gaseous C(OH)2⁺, doublet, cation of: dihydroxocarbon | ωB97X-D3(BJ) | center–ligand internuclear distance R(C–O) 1.249 angstrom | θ(O–C–O) 123 degrees
bare RuAl(110) surface, surface Ru atom (bonded to 6 Al and 4 Ru, and to F of the adsorbate; level with the adsorbate-free surface's top heavy atom) beside reacted CF (split into C (on Al and Ru) and F (on Al and Ru)), surface coverage 1.00 nm⁻² | r²SCAN ΔSCF on r²SCAN+rVV10 geometries (remark: its lab check passed, but had no case like this; its calibration, in a metal, may not carry over; other products may be lower) | binding energy E_b of the ruthenium 3d5/2 level with respect to the Fermi energy after calibration to one experimental line 278.51 eV
beta-Ga2O3 (C2/m), Mg on Ga's site, charge +1, spin 1, on the Ga site with 6 O at a mean 2.00 Å, about C1 symmetry, nucleus: Mg with 6 O at 1.99 to 2.15 Å, part of the defect, 2.15 Å from the atom with the most spin | r²SCAN on HSE06 geometries | magnesium-25 quadrupole coupling constant eQV_zz/h 5.20 MHz | net spin within the atom's Voronoi cell -0.007 electrons
N2O on Ir(111) precovered with 0.25 ML O in fcc sites, (2×2) cell, adsorbed without dissociation, 0.98/nm² | vdW-DF2 (remark: at best metastable, as a reacted form is lower in r2SCAN+rVV10) | closest bonding distance of adsorbate N to surface Ir 2.12 angstrom
Si2Cl6 adsorbed on the amorphous InGaZnO4 surface carrying 6.9 OH per square nanometre, adsorbed without dissociation, 0.86/nm² | ωB97M-V//r²SCAN+rVV10 (remark: not checked against measurements; one small patch, and a learned potential made the glass; the surface is metastable, as it has a lower form; at best metastable, as a reacted form is lower in r2SCAN+rVV10; a bond of the surface opens) | binding energy to the surface (negative if bound) -1.74 eV
gaseous InH2(NHtBu), name: (tert-butylamido)dihydridoindium | ωB97M-V without VV10//ωB97X-D3(BJ) (remark: not checked against measurements) | isotropic static electronic polarizability 14.8 Å³
F-doped silicon oxide (SiOF) with 7 at.% F (amorphous Si36F8O68 model), reaction Si-O + H2O → Si-OH + H-O of one molecule with one Si-O bond, for one representative 1.62 Å Si–O bond, attacked Si coordinated by 4 O, leaving O by 2 Si, Si–O–Si angle 150° | r²SCAN on r²SCAN+rVV10 geometries (remark: barely checked against measurements; the glass is a bond-switching model; probably about 0.2 eV too low, to judge by coupled cluster on molecules) | TS energy (relative to the isolated molecule and bare glass) 1.48 eV | transition-state energy above the molecule's lowest state beside the bond 1.78 eV
clean Cu(111), W atom (bonded to 6 C) of intact adsorbed W(CO)6, surface coverage 1.14 nm⁻² | RPBE ΔSCF on r²SCAN+rVV10 geometries (remark: its lab check passed, but had no case like this; its calibration, in a metal, may not carry over; at best metastable, as a reacted form is lower; less sure for a transition metal in a compound) | binding energy E_b of the tungsten 4f7/2 level with respect to the Fermi energy after calibration to one experimental line 31.92 eV
cyclo[CH(CH2CH3)CH2CH2CH2CH2](ads) on Ni(111) | rev-vdW-DF2 | ΔE_ZPE upon adsorption -0.07 eV | total net Bader charge summed over the adsorbate atoms -0.03 e | work function change upon adsorption at one adsorbate per 0.85 nm² -0.69 eV | upper end of the adsorbate's harmonic vibrational spectrum 3007 1/cm
N2H4/W(110) | optB88-vdW//rev-vdW-DF2 (remark: the same calculation in rev-vdW-DF2 missed its lab check) | ΔE_ads (negative for stable adsorption) -1.80 eV | formation energy w.r.t. NH3(g) + H2(g) 0.08 eV
wurtzite AlN with Gd on 25% of the cation sites, stress-free, one quasi-random Al36Gd12N48 cell | r²SCAN+rVV10 | density ρ 5.053 g/cm³ | effective frequency of polar phonons polarised perpendicular to c 553 1/cm | effective polar phonon frequency parallel to c 478 1/cm
hexagonal WC (P-6m2), free-standing 0.99 nm thick (0001) film, 7-atomic-layer slab with two W-terminated surfaces | r2SCAN (remark: not checked against measurements) | formation energy per atom relative to the bulk compound at 0 K (chemical potential of excess atoms taken from tungsten metal) 0.469 eV atom⁻¹ | E_excess/A_nominal at 0 K (surplus atoms vs. metallic W) 3.57 J m⁻²